{"compound": "GaInO4Zn", "space_group": "R3m, no. 160", "system": "tungsten substitutional on indium, orientationally averaged, ordered configuration, 1×10²⁰ cm⁻³ defects in the +3 charge state, without scattering by free carriers", "method": "PBEsol (partly with r²SCAN force constants) + T-matrix and Boltzmann transport", "remark": "the same calculation in r2SCAN missed its lab check on dopants that give free carriers; the defect's scattering is probably a little low; the change in the bonds probably reaches beyond the atoms calculated; the real, disordered material conducts heat much less well", "LTC at 300 K with the defect modelled solely by changes in interatomic force constants [W/m·K]": 15.4}
{"compound": "amorphous HfO2 with 6.7 OH per nm²", "system": "etch step *Hf + *OH + HF(g) → *Hf-F + H2O(g) (HF turning OH into H2O), 1.19 nm² cell", "method": "HSE06-D3(BJ)//r²SCAN+rVV10", "remark": "not checked against measurements; a better way to the gas may need less; one patch of a glass that a learned potential made; other bonds change too", "highest overall barrier between any state and a later state, with the desorption step counted [eV]": 0.85}
{"compound": "gas-phase silylation reaction RhCl(CO)2 + SiH4 → Rh(SiH3)(CO)2 + HCl", "method": "transition-state theory with Eckart tunneling on ωB97M-V//ωB97X-D3(BJ)", "remark": "not checked against measurements", "log10 of the per-collision reaction probability at 100 °C in the high-pressure limit": -5.7, "log10 of the per-collision reaction probability at 200 °C in the high-pressure limit": -5.3, "log10 of the per-collision reaction probability at 300 °C in the high-pressure limit": -5.0, "log10 of the per-collision reaction probability at 400 °C in the high-pressure limit": -4.8}
{"compound": "am-Ga2O3", "system": "O atom (bonded to 3 Ga; 2.69 Å from the defect) at interstitial H (charge -1; as a hydroxyl; nearest metals Ga at 2.3 Å, Ga at 2.5 Å, Ga at 2.6 Å, Ga at 2.9 Å and Ga at 3.2 Å)", "method": "HSE06 on r²SCAN geometries", "remark": "such values missed their lab check; a learned potential made the glass; metals trap two of the electrons, and in HSE06 such forms are almost never as stable as charge +1; includes a lasting rearrangement of the glass", "¹⁷O quadrupole coupling C_Q (eQV_zz/h) [MHz]": 5.91}